Formula; Symmetry; Functional; Wannier-Mott exciton radius [Å]; Wannier–Mott exciton Rydberg energy Ry* [eV]
HgZn3O4; No. 4; the Wannier-Mott model (on r²SCAN's masses and permittivity); 13.8; 0.099
antimony selenide iodide (SbSeI); No. 62; the Wannier-Mott model (on r²SCAN's masses and permittivity); 23.2; 0.029
mercury(II) bromide (HgBr2); No. 36; the Wannier-Mott model (on r²SCAN's masses and permittivity); 5.6; 0.315
AgHgTeBr; No. 55; the Wannier-Mott model (on r²SCAN's masses and permittivity); 14.2; 0.074
Cs2PbI2Br2; No. 139; the Wannier-Mott model (on r²SCAN's masses and permittivity); 14.2; 0.135
HgAl2Se4; Fd-3m; the Wannier-Mott model (on r²SCAN's masses and permittivity); 92.5; 0.009
CuCd2AlTe4; No. 121; the Wannier-Mott model (on r²SCAN's masses and permittivity); 46.1; 0.019
Li10N3Br; No. 187; the Wannier-Mott model (on r²SCAN's masses and permittivity); 6.3; 0.255
bismuth tribromide (BiBr3); No. 167; the Wannier-Mott model (on r²SCAN's masses and permittivity); 14.0; 0.088
Cu2SbAsS4; No. 14; the Wannier-Mott model (on r²SCAN's masses and permittivity); 21.8; 0.028
Lu2CdSe4; No. 227; the Wannier-Mott model (on r²SCAN's masses and permittivity); 27.7; 0.040
antiperovskite Rb3AuO; Pm-3m; the Wannier-Mott model (on r²SCAN's masses and permittivity); 9.6; 0.157